Computed values

Crystal, System, Theory, Remark, NQCC C_Q for ¹⁷O [MHz]
amorphous oxide with a metal composition of In:Ga:Zn = 1:1:2, "O atom (bonded to 1 Ga and 2 Zn; 3.94 Å from the defect) at an O vacancy holding one H (charge +1; as H on metal; the missing O was bonded to 1 In, 1 Ga and 1 Zn; nearest metals Ga at 1.6 Å, In at 2.1 Å, Zn at 2.4 Å, Zn at 3.2 Å and Zn at 3.3 Å)", LAK on r2SCAN geometries, such values missed their lab check; a learned potential made the glass, 3.94